DFT results

With r²SCAN, we obtain for a Cr2AsP(012) slab (Pmmn, #59) a specific surface energy of 1.30 J/m2.
With r²SCAN, we obtain for a BeSc2SiN4(100) slab (P21, #4) a specific surface energy of 1.56 J/m2.
With r²SCAN, we obtain for a Ca4Y4Mn2Fe2GaZr3O24(10-1) slab (Cc, #9) a specific surface energy of 1.62 J/m2.
Calculations on the (01-12) facet of bismuth gallium oxide (BiGaO3) (P31, #144) (another cut) with r²SCAN (remark: may be polar) yield a specific surface energy of 1.40 J/m2.
Calculations on the (10-3) facet of zinc beryllium indium telluride (Zn2BeIn4Te9) (C2, #5) with r2SCAN+rVV10 yield a specific surface energy of 0.47 J/m2.
With r²SCAN, we obtain for a SiBI7(10-11) slab (R3, #146) a specific surface energy of 0.03 J/m2.
With r²SCAN, we obtain for a MgB6H5(031) slab (Imma, #74) a specific surface energy of 0.38 J/m2.
With r²SCAN, we obtain for the (110) facet of tantalum niobium nickel phosphide (TaNb4Ni4P4) (I4/m, #87) (no spin) a specific surface energy of 2.09 J/m2.
Calculations on the (001) facet of Mn2FeGa intermetallic (Imm2, #44) with r²SCAN yield a specific surface energy of 1.79 J/m2.
Calculations on a BaCdPF(201) slab (P4/nmm, #129) with r²SCAN yield a specific surface energy of 0.70 J/m2.
Calculations on the (11-23) facet of magnesium mercury telluride (MgHg7Te8) (R3m, #160) with r2SCAN+rVV10 yield a specific surface energy of 0.31 J/m2.
Calculations on the (10-12) facet of niobium manganese aluminum carbide (NbMn2AlC2) (P63/mmc, #194) with PBEsol yield a specific surface energy of 2.22 J/m2.